Computed values

Compound, Symmetry, Case, Method, Average carrier speed at the Fermi level [×10⁵ m/s]
Pb2Ni3S2, "R-3m, no. 166", DFT-r2SCAN optimised crystal structure, DFT-r2SCAN, 3.06
PdCa3, "Pnma, no. 62", "r2SCAN cell and atomic positions, with b > a > c", LAK, 4.23
NiCaGeH, "P4/nmm, no. 129", DFT-r2SCAN optimised crystal structure, DFT-PBEsol, 5.67
Na3B20, "Cmmm, no. 65", "r2SCAN cell and atomic positions, with b > a > c", DFT-r2SCAN, 6.86
Ti2CdC, P63/mmc, r2SCAN structure, r²SCAN + spin-orbit coupling, 5.03
SnNb3S6, P63/mcm, r2SCAN structure, LAK, 3.85
ScRh3B, Pm-3m, r2SCAN structure, DFT-PBEsol, 3.37
Rh3Y, "P63/mmc, no. 194", DFT-r2SCAN optimised crystal structure, r²SCAN + spin-orbit coupling, 3.57
NiLuBC, "P4/nmm, no. 129", DFT-r2SCAN optimised crystal structure, DFT-HSE06, 7.32
oP10-CrB4, -, "r2SCAN cell and atomic positions, with b > a > c", LAK, 4.64
TaNi3, Pmmn, "r2SCAN structure, axes a < c < b", LAK, 3.43
In4Sr, "I4/mmm, no. 139", DFT-r2SCAN optimised crystal structure, r²SCAN + spin-orbit coupling, 9.92